First-principles data

Task: estimate the RPBE + harmonic transition-state theory on rescaled rev-vdW-DF2 geometries and vibrations result for Si diffusion toward the bulk at the Rh(110) surface (1.6 Si·nm⁻², most stable surface site → most stable 2.15–4.3 Å subsurface site) (remark: not checked against measurements; a whole plane shifted sideways, so it may depend on the slab's size; the saddle leads to a state with a displaced host atom).
Answer: log10 of the rate constant in s⁻¹ (200 °C) -25.3, log10 of the rate constant in s⁻¹ (300 °C) -18.8 and log10 of the rate constant in s⁻¹ (400 °C) -14.2

Q: What does transition-state theory on r2SCAN+rVV10 give for the reaction Si-Si + HBr → Si-Br + H-Si of one molecule with one Si-Si bond in amorphous hydrogenated silicon carbide (a-SiC:H) containing 42 at.% hydrogen (Si40C44H60 model) (Si–Si scission at a site chosen as representative, 2.31 Å bond, target Si bound to 1 H, 2 C and 1 Si, leaving-group Si to 2 C and 2 Si at 103°, 113° and 114° to the cleaved bond) (remark: not checked against measurements; the glass is a bond-switching model; other bonds change too; may be several orders of magnitude too high; the highest of 2 saddles; no tunnelling or back reaction)?
A: The log10 of the rate constant in s⁻¹ (once the molecule is beside the bond, 25 °C) is -9.6 and the log10 of the rate per bond in s⁻¹ (in equilibrium with the gas at 1 bar, 25 °C) is -24.4.

Task: estimate the rev-vdW-DF2 + harmonic transition-state theory result for inward diffusion of B on Mo/Si-terminated MoSi2 (110) (tetragonal) (boron coverage 1.9 nm⁻², from the most favorable site on the surface to the most favorable one at most 2.15 Å beneath it) (remark: not checked against measurements; the highest saddle may be that of a move along the surface; the saddle leads to a state with a displaced host atom).
Answer: log10 of the rate constant in s⁻¹ (200 °C) 10.9, log10 of the rate constant in s⁻¹ (300 °C) 11.3 and log10 of the rate constant in s⁻¹ (400 °C) 11.5

Q: What does r2SCAN+rVV10 + harmonic transition-state theory on rescaled rev-vdW-DF2 geometries and vibrations give for F diffusion toward the bulk at the Mo(111) surface (fluorine coverage 1.9 nm⁻², from the most favorable site on the surface to the most favorable one at most 2.15 Å beneath it) (remark: not checked against measurements)?
A: The log10 of the rate constant in s⁻¹ (200 °C) is -51.7, the log10 of the rate constant in s⁻¹ (300 °C) is -40.5 and the log10 of the rate constant in s⁻¹ (400 °C) is -32.6.

Q: What does transition-state theory on r2SCAN+rVV10 give for the reaction Sr-O + NH3 → Sr-NH2 + H-O of one molecule with one Sr-O bond in amorphous SrTiO3 (at one 2.79 Å bond picked as typical, with the attacked Sr bonded to 8 O, and the leaving O to 3 Ti and 2 Sr at angles of 75°, 83°, 88° and 161° to the bond) (remark: not checked against measurements; a learned potential made the glass; other bonds change too; the search is unsure in glasses with a metal; the attacked bond doesn't fully break; no tunnelling or back reaction)?
A: The log10 of the rate constant in s⁻¹ (once the molecule is beside the bond, 400 °C) is 10.1, the log10 of the rate per bond in s⁻¹ (in equilibrium with the gas at 1 bar, 400 °C) is -7.6, the log10 of the rate constant in s⁻¹ (once the molecule is beside the bond, 900 °C) is 11.6 and the log10 of the rate per bond in s⁻¹ (in equilibrium with the gas at 1 bar, 900 °C) is -2.3.

Q: What does RPBE + harmonic transition-state theory on rescaled rev-vdW-DF2 geometries and vibrations give for C migration (inward) at ScSi(010) (Sc termination) (lattice constants c < a < b, 1.7 C atoms/nm², from the most stable on-surface site down to the most stable site within 2.15 Å of the surface) (remark: not checked against measurements; run without spin, though it may be magnetic)?
A: The log10 of the rate constant in s⁻¹ (200 °C) is 4.8, the log10 of the rate constant in s⁻¹ (300 °C) is 6.3 and the log10 of the rate constant in s⁻¹ (400 °C) is 7.3.

Q: What does rev-vdW-DF2 + harmonic transition-state theory give for diffusion of subsurface N toward the Si-terminated ZrSi2(021) surface (axes c < a < b, 9.8×10¹⁴ N atoms/cm² adlayer (6 per cell), weakest-bound atom, others on the surface, most stable site 2.58–5.16 Å deep → most stable site ≤ 2.58 Å deep) (remark: not checked against measurements; the layer reconstructs the surface, and other reconstructions may be lower)?
A: The log10 of the rate constant in s⁻¹ (200 °C) is 7.6, the log10 of the rate constant in s⁻¹ (300 °C) is 8.5 and the log10 of the rate constant in s⁻¹ (400 °C) is 9.2.

Q: What does r2SCAN+rVV10 + harmonic transition-state theory on rescaled rev-vdW-DF2 geometries and vibrations give for O migration (inward) at IrSi(011) (Si termination) (lattice setting b < a < c, most weakly held atom of the O overlayer at 10.2 × 10¹⁴ atoms/cm² (8 per cell), the remaining atoms left on the surface, initial state the most stable surface site, final state the most stable site at depth ≤ 2.15 Å) (remark: not checked against measurements; the layer reconstructs the surface, and other reconstructions may be lower; a whole plane shifted sideways, so it may depend on the slab's size; the highest saddle may be that of a move along the surface; the saddle leads to a state with a displaced host atom)?
A: The log10 of the rate constant in s⁻¹ (200 °C) is -19.0, the log10 of the rate constant in s⁻¹ (300 °C) is -13.4 and the log10 of the rate constant in s⁻¹ (400 °C) is -9.5.